r2SCAN run on amorphous InGaZnO4 of low density (4.75 g/cm³), O atom (bonded to 2 In and 1 Ga; 3.50 Å from the defect) at an O vacancy with one H 4.3 Å away (charge +1; as H on metal; the missing O was bonded to 2 In and 1 Ga; the metals nearest to the vacant site are Ga at 1.9 Å, In at 2.4 Å, In at 2.9 Å, Zn at 3.3 Å and Zn at 4.0 Å) (remark: such values missed their lab check; a learned potential made the glass) finished: ¹⁷O quadrupolar coupling constant C_Q = 5.03 MHz, η (EFG) = 0.48
HSE06 on r²SCAN geometries run on amorphous In-Zn oxide (In:Zn = 5:1), O atom (bonded to 4 In; 2.75 Å from the defect) at interstitial H (charge -1; as a hydroxyl; nearest metals Zn at 2.2 Å, In at 2.3 Å, In at 2.6 Å, In at 2.8 Å and In at 3.4 Å) (remark: such values missed their lab check; a learned potential made the glass; it may ionize in a larger cell; metals trap two of the electrons, and in HSE06 such forms are almost never as stable as charge +1) finished: ¹⁷O quadrupolar coupling constant C_Q = -2.24 MHz
harmonic transition-state theory on rev-vdW-DF2 run on step BH3* + F* → BH2* + HF* on Ir(211) with a preadsorbed F coverage of 12.8 nm⁻², A = 1.09 nm² (remark: this method missed its lab check on clean surfaces' barriers; the layer rearranges into a higher form than its reference, and a lower one may exist) finished: log10 of the forward rate coefficient in s⁻¹ per surface site at 200 °C, for unit coverages of the reactants = 1.4, log10 of the forward rate coefficient in s⁻¹ per surface site at 300 °C, for unit coverages of the reactants = 3.5, log10 of the forward rate coefficient in s⁻¹ per surface site at 400 °C, for unit coverages of the reactants = 5.0
DD-PBE0 on HSE06 geometries run on monoclinic HfO2, defect pair of an O vacancy and a W dopant on a Hf site, charge +2, spin 1, on the O site with 3 Hf at a mean 2.08 Å, about C1 symmetry, nucleus: Hf with 7 O at 2.04 to 2.35 Å, 3.48 Å from the atom with the most spin (remark: hardly checked against measurements for such a metal; the isotropic part lacks core polarization) finished: Hf-177 isotropic HFCC = 12.4 MHz, ¹⁷⁷Hf dipolar HFC A_dip (A∥ = A_iso + 2A_dip) = 0.57 MHz